Simulation summary

Q: What does TASK give for SnCd2Se4 (space group #82)?
A: The calculated direct–fundamental bandgap difference (TASK) is 0.00 eV.

Task: estimate the TASK result for ordered Cd0.5Zn0.5S (space group #115).
Answer: calculated direct–fundamental bandgap difference (TASK) 0.00 eV

Task: estimate the TASK result for scandium oxysulfide (Sc2O2S) (space group #194).
Answer: calculated direct–fundamental bandgap difference (TASK) 0.73 eV

Task: estimate the TASK result for stannite-type GaZn2CuSe4.
Answer: calculated direct–fundamental bandgap difference (TASK) 0.00 eV

Task: estimate the TASK result for Nb6SrO16 (space group #38).
Answer: calculated direct–fundamental bandgap difference (TASK) 0.68 eV

Task: estimate the TASK result for Ga3AlN4 (space group Pm).
Answer: calculated direct–fundamental bandgap difference (TASK) 0.00 eV

Task: estimate the TASK result for Cu2Al2TeS3 (space group C2).
Answer: calculated direct–fundamental bandgap difference (TASK) 0.00 eV

Q: What does TASK give for BaCsBr3 (space group #161)?
A: The calculated direct–fundamental bandgap difference (TASK) is 0.00 eV.

Q: What does TASK give for Ta3Ti5Ba3LiO21 (space group #36)?
A: The calculated direct–fundamental bandgap difference (TASK) is 0.00 eV.

Task: estimate the TASK result for magnesium indium sulfide (MgIn2S4) (space group #74).
Answer: calculated direct–fundamental bandgap difference (TASK) 0.02 eV

Q: What does TASK give for NbCsN2 (space group #227)?
A: The calculated direct–fundamental bandgap difference (TASK) is 0.00 eV.

Task: estimate the TASK result for TiLi2N2 (space group #164).
Answer: calculated direct–fundamental bandgap difference (TASK) 0.56 eV

Task: estimate the TASK result for WLiNa3O5 (space group #2).
Answer: calculated direct–fundamental bandgap difference (TASK) 0.00 eV

Task: estimate the TASK result for PdSr2O3 (space group #71).
Answer: calculated direct–fundamental bandgap difference (TASK) 0.48 eV

Q: What does TASK give for Cd4OS3 (space group #215)?
A: The calculated direct–fundamental bandgap difference (TASK) is 0.00 eV.

Task: estimate the TASK result for In3AsSe2S (space group Cm).
Answer: calculated direct–fundamental bandgap difference (TASK) 0.02 eV

Task: estimate the TASK result for Ag2ZnSiO4 (space group Pc).
Answer: calculated direct–fundamental bandgap difference (TASK) 0.09 eV

Task: estimate the TASK result for Cu2InAlSeS3 (space group P1).
Answer: calculated direct–fundamental bandgap difference (TASK) 0.00 eV

Task: estimate the TASK result for beta-lithium metatitanate.
Answer: calculated direct–fundamental bandgap difference (TASK) 0.18 eV

Task: estimate the TASK result for zinc silicate phase II.
Answer: calculated direct–fundamental bandgap difference (TASK) 0.11 eV

Q: What does TASK give for Nb4TiSr3O15 (space group #7)?
A: The calculated direct–fundamental bandgap difference (TASK) is 0.49 eV.

Q: What does TASK give for ordered Ga0.5Al0.5Sb (space group #115)?
A: The calculated direct–fundamental bandgap difference (TASK) is 0.20 eV.

Q: What does TASK give for chalcopyrite Ga0.5Al0.5As?
A: The calculated direct–fundamental bandgap difference (TASK) is 0.00 eV.

Task: estimate the TASK result for Li2NiO3 (space group C2/m).
Answer: calculated direct–fundamental bandgap difference (TASK) 0.14 eV

Task: estimate the TASK result for ordered In0.5GaAl0.5O3 (space group #33).
Answer: calculated direct–fundamental bandgap difference (TASK) 0.00 eV

Q: What does TASK give for GaCdAgTe3 (space group #8)?
A: The calculated direct–fundamental bandgap difference (TASK) is 0.00 eV.

Q: What does TASK give for ordered GaSe0.5S0.5 (space group #62)?
A: The calculated direct–fundamental bandgap difference (TASK) is 0.00 eV.

Q: What does TASK give for titanium oxydifluoride (TiOF2) (space group #123)?
A: The calculated direct–fundamental bandgap difference (TASK) is 0.00 eV.

Task: estimate the TASK result for BeGeAsP (space group #9).
Answer: calculated direct–fundamental bandgap difference (TASK) 0.51 eV

Task: estimate the TASK result for chalcopyrite copper gallium disulfide.
Answer: calculated direct–fundamental bandgap difference (TASK) 0.00 eV

Q: What does TASK give for NbICl3 (space group #71)?
A: The calculated direct–fundamental bandgap difference (TASK) is 0.04 eV.

Q: What does TASK give for Pd2BaS4 (space group #11)?
A: The calculated direct–fundamental bandgap difference (TASK) is 0.21 eV.